DFT results

According to SevenNet-l3i5 (machine-learned potential), tetragonal MnPtSb [P42/mmc, no. 131] has a shear modulus (Hill average) of 28.46 GPa, a Young's modulus (Hill average) of 79.51 GPa, an elastic constant C11 of 159.2 GPa, an elastic constant C12 of 115.0 GPa, an elastic constant C13 of 114.8 GPa and an elastic constant C33 of 152.0 GPa.
At the PBE+D3(BJ) level, a 2D sheet of monoclinic TiSnPtSe6 [Cm, no. 8] (2 layers) shows an ionization potential of 5.34 eV.
At the r²SCAN level, a neutral aluminum antisite on the copper site in tetragonal PtNiCuAl3 [P4mm, no. 99] (24-atom cell) shows a largest shift of a host atom of 0.228 Å.
According to SevenNet-0 (machine-learned potential), ZrW3O8 [P1] (remark: doubtful: it relaxed to a cell whose proportions differ from the given one's by over 8%) has a bulk modulus of 168 GPa.
At the B3PW91 level, zinc-blende CuCl [F-43m] shows a theoretical band gap of 2.01 eV. When it is measured, the band gap is 3.4 eV (0 K).
At the PET-OMat-S (machine-learned potential) level, a neutral P vacancy (next to 1 Al and 3 Ga) in Ga3AlP4 [Amm2] (32-atom cell, from the pure elements) shows a formation energy of 3.27 eV.
At the GGA-PBEsol level, monoclinic ordered Zr0.4Ti0.6N [C2/m, no. 12] shows a density of states within about 0.4 eV of the Fermi level of 0.402 states/eV per atom.
According to DFT-LDA, the (1 1 0) surface plane of rock-salt ScS (3.6 Å film) has a density of states within about 0.2 eV of the Fermi level of 1.056 states/eV per atom.
At the GGA-PBEsol level, triclinic HfNbTi2O8 [P1, no. 1] (remark: doubtful) shows a density of states within about 0.4 eV of the Fermi level of 0.296 states/eV per atom.
At the r2SCAN+D3(BJ)-ATM+SOC level, a selenium-for-nitrogen substitution in rhombohedral Ti2CN [R-3m, no. 166] (25% Se) shows a density of states within about 0.4 eV of the Fermi level of 0.348 states/eV per atom.
According to RPBE, monoclinic ordered ScTa0.5Nb0.5O4 [P2, no. 3] has an electron effective mass of 1.98 m_e.
According to GGA-PBE, the (0 1 0) surface plane of orthorhombic ordered Si0.5Sn0.5 [Imm2, no. 44] (7.4 Å film, hydrogen-capped) has a surface energy relative to the bulk and H2 molecules of 0.224 J/m².